crystal, symmetry, system, theory, remark, a_iso(⁴⁵Sc) [MHz], b(⁴⁵Sc) (where A∥ = a + 2b) [MHz]
wurtzite AlN, P63mc, "Li on Al's site next to Sc on Al's site, charge -1, spin 1/2, about Cs symmetry, nucleus: Sc with 5 N at 2.03 to 2.78 Å, part of the defect, 2.05 Å from the atom with the most spin", r2SCAN on HSE06 geometries, transition-metal guests' couplings missed their lab check, -20.0, 4.51